DFT results

When AlGaZnS2O2 (C2, no. 5) ((001)-plane biaxial strain: -2%) is calculated with MACE-MPA-0 (machine-learned potential), the atomic volume is 16.3 Å³/atom.